Computed values

Sc5GeTe4 [I4/m], (100) surface, 4.6 Å film by DFT-LDA => density of states within about 0.2 eV of the Fermi level 0.892 states/eV per atom
intermetallic Nb4VSn2 [R-3m], (0001) surface, 13.1 Å thick film by PBEsol+DMFT => largest lasting moment of a d shell in the paramagnet 0.384 μB, largest instantaneous moment of a d shell 1.929 μB, mass enhancement of the quasiparticles 1.228
GeSiO4 [Pmmm], substitutional chlorine on the oxygen site (Cl_O) (next to 3 Ge), 1 out of 32 by DFT (PBEsol) => substitution energy 7.4 eV
SnGe2Si7 [P1], neutral germanium vacancy (V_Ge) (site 2 of 2), vs. pure elements, 30 atoms/cell by MS0 (remark: doubtful: it includes the strain energy of another functional's geometry) => defect formation energy 3.8 eV
La2YRhPd2Sn3 [Amm2] by DFT (PBEsol) => calculated band gap 0.0 eV
vanadium aluminum oxide VAlO3 [P21/m], (100) surface, 14.7 Å thick film by DFT (PBEsol) (remark: not the ground state) => surface energy 1.4 J/m2
intermetallic Ag2GaAl4 [R-3m] by SevenNet-0 (machine-learned potential) => volume 17 Å³/atom
Sn6SiO8 [F-43m], substitutional vanadium on the silicon site, 1 out of 4 by HSE06 hybrid DFT (remark: doubtful: a missing or small moment may come from starting with too little spin, or none) => substitution energy 2.1 eV